We ran r2SCAN meta-GGA on CoGa2 intermetallic [Fddd] and found that its principal component of the electric field gradient at the cobalt site is -4.64 ×10²¹ V/m², its asymmetry parameter of the electric field gradient at Co is 0.55, its magnitude of the Co quadrupole coupling constant is 47.1 MHz and its highest nuclear quadrupole resonance frequency of cobalt is 9.77 MHz. We ran r²SCAN+rVV10 on C4H4ClN3 [P21/c] and found that its principal component of the electric field gradient at the chlorine site is 35.1 ×10²¹ V/m², its asymmetry parameter of the electric field gradient at Cl is 0.09, its magnitude of the Cl quadrupole coupling constant is 69.3 MHz and its highest nuclear quadrupole resonance frequency of chlorine is 34.7 MHz. We ran r2SCAN meta-GGA on Sc6Mg2C [Fm-3m] and found that its principal component of the electric field gradient at the scandium site is -4.42 ×10²¹ V/m², its asymmetry parameter of the electric field gradient at Sc is 0.00, its magnitude of the Sc quadrupole coupling constant is 23.5 MHz, its highest nuclear quadrupole resonance frequency of scandium is 5.04 MHz, its principal component of the electric field gradient at the magnesium site is 0.00 ×10²¹ V/m² and its principal component of the electric field gradient at the carbon site is 0.00 ×10²¹ V/m². When ZrCoGa intermetallic [P-62m] is calculated with r2SCAN meta-GGA, the principal component of the electric field gradient at the zirconium site is 3.02 ×10²¹ V/m², the asymmetry parameter of the electric field gradient at Zr is 0.29, the magnitude of the Zr quadrupole coupling constant is 12.8 MHz, the highest nuclear quadrupole resonance frequency of zirconium is 3.79 MHz, the principal component of the electric field gradient at the gallium site is 3.70 ×10²¹ V/m² and the asymmetry parameter of the electric field gradient at Ga is 0.32.